Computed values

With PBE, we obtain for Be4PdZn [F-43m, no. 216] a formation energy per atom of -0.30 eV/atom.
Calculations on CsRbH2 [P4/mmm, no. 123] with PBE+SOC yield a formation energy per atom of -0.33 eV/atom.
With PBEsol, we obtain for HfNbO4 [P21/c] a formation energy per atom of -3.07 eV/atom.
Calculations on LiCuIBr [R3m] with PBE yield a formation energy per atom of -0.83 eV/atom.
Calculations on PrVB2 [Pnma] with PBE yield a formation energy per atom of -0.04 eV/atom.
Calculations on LaRe3Si2 [P6/mmm] with PBEsol yield a formation energy per atom of -0.26 eV/atom.
Calculations on TlPbBr3 [Pm-3m] with MACE-MPA-0 (machine-learned potential) yield a formation energy per atom of -0.98 eV/atom.
Calculations on Zn2Pb [Fd-3m, no. 227] with LDA yield a formation energy per atom of 0.15 eV/atom.
With PBE+D3(BJ), we obtain for Ca2Hg3Ge [R-3m, no. 166] a formation energy per atom of -0.37 eV/atom.
Calculations on TiS2 [P6_3mc, no. 186] with PBE+D3(BJ) yield a formation energy per atom of -1.40 eV/atom. As measured, TiS2 (hexagonal, P-3m1) has a formation enthalpy of -407.1 kJ/mol (298 K).
Calculations on HfCrN2 [P4/mmm, no. 123] with MACE-MPA-0 (machine-learned potential) yield a formation energy per atom of -1.10 eV/atom.
With r²SCAN, we obtain for MgZnO2 [P3m1, no. 156] a formation energy per atom of -2.25 eV/atom.